First-principles data

LaScBi₂Al₄O₁₂ (space group P4̄2m) by DFT-LDA (remark: doubtful: it includes the strain energy of another functional's geometry) -> energy of mixing from LaBiAl2O6 and ScBiAl2O6 in the P42/mcm structure -1.535 meV/atom